Q: What does harmonic transition-state theory on rev-vdW-DF2 give for Ru(PF₃)₄(a) → Ru(PF₃)₃(a) + PF₃(a) on the ruthenium (0001) surface (remark: this method missed its lab check on barriers; the saddle has no imaginary mode on a rigid slab)?
A: The log₁₀ of the forward rate constant kf (s⁻¹) at 200 °C is 11.9, the log₁₀ of the forward rate constant kf (s⁻¹) at 300 °C is 11.9, the log₁₀ of the forward rate constant kf (s⁻¹) at 400 °C is 12.0 and the log10 of the reverse rate constant in s⁻¹ at 300 °C, per site at unit coverages is -0.6.